Computed values

Crystal; Space group; Case; Method; Result; experimental value
SnS2; -; two-dimensional (2D) nanosheet, double layer, interlayer rotation 180°, S at the Sn top site; PBE+D3(BJ); "a-axis length 3.665 angstrom; average nearest-neighbor distance 2.585 angstrom; thickness between the outermost atoms 8.812 angstrom; vertical separation of the two layer centers 5.843 angstrom"; -
SnSe2; -; sheet, two layers, turned 180°, Se over Se; PBE+D3(BJ); "a-axis length 3.821 angstrom; average nearest-neighbor distance 2.727 angstrom; thickness between the outermost atoms 10.15 angstrom; vertical separation of the two layer centers 6.942 angstrom"; -
VLi2Se2; Fmm2; -; DFT-PBEsol; "a-axis length 8.124 angstrom; b 8.386 angstrom; lattice parameter c 11.74 angstrom; ρ_calc 3.700 g cm⁻³; average nearest-neighbor distance 2.503 angstrom; mean Se–neighbor distance (6 nearest neighbors) 2.530 angstrom"; -
BiSbSTe2; -; two-dimensional (2D) nanosheet, 2L, θ = 180°, Te atop Te; PBE+D3(BJ); "a-axis length 4.162 angstrom; average nearest-neighbor distance 2.957 angstrom; thickness between the outermost atoms 17.73 angstrom; vertical separation of the two layer centers 10.76 angstrom"; -
NiCo2Fe; P4/mmm; -; DFT-PBEsol; "a-axis length 3.474 angstrom; lattice parameter c 3.504 angstrom; ρ_calc 9.126 g cm⁻³; average nearest-neighbor distance 2.456 angstrom; mean Ni–neighbor distance (12 nearest neighbors) 2.464 angstrom"; -
ordered Cd0.5Zn0.5O; Pmc21; -; DFT-PBEsol; "a-axis length 3.380 angstrom; b 5.990 angstrom; lattice parameter c 5.491 angstrom; ρ_calc 6.267 g cm⁻³; average nearest-neighbor distance 2.025 angstrom; mean Cd–neighbor distance (4 nearest neighbors) 2.197 angstrom"; -
TiSeTe; -; two-dimensional (2D) nanosheet, two monolayers in the same orientation, selenium above tellurium; PBE+D3(BJ); "a-axis length 3.574 angstrom; average nearest-neighbor distance 2.609 angstrom; thickness between the outermost atoms 10.23 angstrom; vertical separation of the two layer centers 6.917 angstrom"; -
anatase-type ZrO2; I41/amd; -; DFT-PBEsol; "a-axis length 4.001 angstrom; lattice parameter c 10.66 angstrom; ρ_calc 4.796 g cm⁻³; average nearest-neighbor distance 2.067 angstrom; mean Zr–neighbor distance (6 nearest neighbors) 2.093 angstrom"; ZrO2 (α, monoclinic, P21/c): density 5.68 g/cm³ (293 K)